Computed values

HSE06 run on In2BNP2 [Cm], uniaxial [001] strain of -2.25% finished: softest optical mode frequency at q = 0 (negative if unstable) = 83.64 1/cm
DD-r²SCANH run on NaSrAlH6 [F-43m] finished: theoretical direct gap E_g,dir = 4.882 eV